Calculated properties

At the r²SCAN level, LaInIrO6 (No. 163) shows a band gap pressure coefficient of -2.6 meV/GPa, a calculated ∂Eg/∂(ln V) of 0.33 eV, a calculated dE_g^dir/d ln V of 0.36 eV, a d ln M/d ln V of 0.11 and a modulus of hydrostatic compression of 124 GPa.
At the r²SCAN+rVV10 level, K4ZnBi2 (No. 20) shows a band gap pressure coefficient of 137 meV/GPa, a calculated ∂Eg/∂(ln V) of -1.88 eV, a calculated dE_g^dir/d ln V of -1.97 eV and a modulus of hydrostatic compression of 13.7 GPa.
According to r²SCAN, Ba2SrV2O8 (R-3m) has a band gap pressure coefficient of 17.1 meV/GPa, a calculated ∂Eg/∂(ln V) of -1.37 eV, a calculated dE_g^dir/d ln V of -1.50 eV and a modulus of hydrostatic compression of 79.8 GPa.
According to r²SCAN, Ca2MgWN4 (Pmn21) has a band gap pressure coefficient of 26.5 meV/GPa, a calculated ∂Eg/∂(ln V) of -2.57 eV and a modulus of hydrostatic compression of 96.7 GPa.
According to r²SCAN+rVV10, WMoTe2Se2 (No. 156) has a band gap pressure coefficient of 51.8 meV/GPa, a calculated ∂Eg/∂(ln V) of -1.91 eV, a calculated dE_g^dir/d ln V of -1.91 eV and a modulus of hydrostatic compression of 36.8 GPa.
At the r²SCAN level, Ag3Zn2F8 (No. 12) shows a band gap pressure coefficient of -29.4 meV/GPa, a calculated ∂Eg/∂(ln V) of 0.35 eV, a calculated dE_g^dir/d ln V of 0.39 eV, a d ln M/d ln V of 0.03 and a modulus of hydrostatic compression of 12.0 GPa.
According to r²SCAN, Na3LaBi2S6 (No. 12) has a band gap pressure coefficient of 9.8 meV/GPa, a calculated ∂Eg/∂(ln V) of -0.41 eV, a calculated dE_g^dir/d ln V of -1.03 eV and a modulus of hydrostatic compression of 42.1 GPa.
According to r²SCAN+rVV10, Ag3SbTe3 (No. 161) has a band gap pressure coefficient of -60.7 meV/GPa, a calculated ∂Eg/∂(ln V) of 2.33 eV, a calculated dE_g^dir/d ln V of -0.15 eV and a modulus of hydrostatic compression of 38.3 GPa.